DFT results

formula	symmetry	theory	bulk elastic modulus [GPa]
Sc3Zr3Ni2	Cm	r²SCAN	80